First-principles data

Q: What does AM05 give for L21 MnRu2Si?
A: The volume is 12.4 Å³/atom.